DFT results

PBEsol on r2SCAN+rVV10 geometries run on polar o-phase (Pca21) ZrO2 (101) film with 8 layers of metal ions and vacuum on both sides, top and bottom surfaces each with 1 adsorbed NH3 per 37 Å² cell, polar direction c (remark: not checked against measurements) finished: bulk energy of the parent phase with respect to monoclinic P21/c bulk = 52.3 meV per cation
HSE06 on r2SCAN+rVV10 geometries run on a free-standing (101) film of 5 cation layers cut from polar orthorhombic (Pca21) HfO2, polar axis c, bare (remark: not checked against measurements) finished: bulk energy of the parent phase with respect to monoclinic P21/c bulk = 72.4 meV per cation
LDA on r2SCAN+rVV10 geometries run on polar o-phase (Pca21) Hf0.5Zr0.5O2 (001) film with 8 layers of metal ions and vacuum on both sides, c is the polar axis, cation planes alternate between Hf and Zr, top and bottom surfaces each gain 2 H2O per cell (26 Å²), face names follow the as-cut polarization (remark: not checked against measurements) finished: bulk energy of the parent phase with respect to monoclinic P21/c bulk = 43.9 meV per cation